DFT results

Q: What does r2SCAN shifted to the HSE06 gap give for RbRhF4 [C2/c]?
A: The n(0) is 1.73, the high-frequency dielectric constant is 3.01, the refractive index at 589 nm is 1.80, the birefringence Δn at long wavelengths is 0.098, the double refraction for 589 nm light is 0.156 and the Vd is 13.

Task: estimate the r2SCAN shifted to the HSE06 gap result for BaLaCuTiO₆ [Pmma].
Answer: n(0) 2.81, high-frequency dielectric constant 7.88, refractive index at 589 nm 3.89, birefringence Δn at long wavelengths 0.176, double refraction for 589 nm light 0.984 and energy at which direct absorption first reaches 1 per micrometre 1.87 eV

Task: estimate the r2SCAN+U shifted to the HSE06 gap result for SnMo(PO₄)₂ [C2/m].
Answer: n(0) 1.97, high-frequency dielectric constant 3.90, refractive index at 589 nm 2.06, birefringence Δn at long wavelengths 0.123, double refraction for 589 nm light 0.187 and energy at which direct absorption first reaches 1 per micrometre 2.28 eV

Q: What does r2SCAN shifted to the HSE06 gap + SOC give for Li₂AtBr [P3m1]?
A: The n(0) is 1.84, the high-frequency dielectric constant is 3.38, the refractive index at 589 nm is 1.89, the birefringence Δn at long wavelengths is 0.006, the double refraction for 589 nm light is 0.005 and the Vd is 21.

Task: estimate the r2SCAN+U+rVV10 shifted to the HSE06 gap result for Cr(NH₃)₂F₃ [C2/m].
Answer: n(0) 1.55, high-frequency dielectric constant 2.40, refractive index at 589 nm 1.56, birefringence Δn at long wavelengths 0.052, double refraction for 589 nm light 0.057 and Vd 64

Task: estimate the r2SCAN shifted to the HSE06 gap + SOC result for Li2IBr [P3m1].
Answer: n(0) 1.75, high-frequency dielectric constant 3.07, refractive index at 589 nm 1.79, birefringence Δn at long wavelengths 0.007, double refraction for 589 nm light 0.009 and Vd 31

Task: estimate the r2SCAN+rVV10 shifted to the HSE06 gap result for SiOF2 [Pnna].
Answer: n(0) 1.34, high-frequency dielectric constant 1.80, refractive index at 589 nm 1.35, birefringence Δn at long wavelengths 0.010, double refraction for 589 nm light 0.010 and Vd 110

Task: estimate the r2SCAN+rVV10 shifted to the HSE06 gap result for Cs₆SI₂Br₂ [C2/m].
Answer: n(0) 1.66, high-frequency dielectric constant 2.74, refractive index at 589 nm 1.71, birefringence Δn at long wavelengths 0.020, double refraction for 589 nm light 0.038 and energy at which direct absorption first reaches 1 per micrometre 2.75 eV